* amorphous InGaZnO₄, O atom (neighbours Ga at 1.82 Å (which has 4 O), Zn at 1.93 Å (4 O), In at 2.11 Å (5 O)), defect-free, melt-quenched sample 4: r2SCAN ΔSCF (remark: not checked against measurements; a learned potential made the glass) O 1s chemical shift in binding energy, referenced to the average of all O sites in the defect-free film -0.07 eV
* H adatom on the Rh(111) surface with an initial CH₃C areal density of 6.0 nm⁻², periodic surface cell of 1.01 square nanometres: rev-vdW-DF2 (remark: this method missed its lab check on clean surfaces) formation energy with H₂(g) as the reference state -0.51 eV, adsorption energy difference from the bare surface (positive if weaker) 0.01 eV
* the reaction CH3N(C)CH2CH2NC* → CH3N(C)CH2CHNC* + H* on Al/Co-terminated CoAl(110): optB88-vdW//rev-vdW-DF2 (remark: the same calculation in rev-vdW-DF2 missed its lab check) activation energy from the adsorbed reactant 1.41 eV
* tetragonal HfSiO₄ (I4₁/amd), hydrogen interstitial adjacent to the hydrogen interstitial (Hᵢ–Hᵢ), charge -2, atom: Hf with 8 O at 2.10 to 2.33 Å, 2.9 Å from the defect: r2SCAN ground-state partial charge on hafnium from Bader analysis 2.71 e, shift in the QTAIM atomic charge of Hf from its value in the defect-free crystal -0.03 e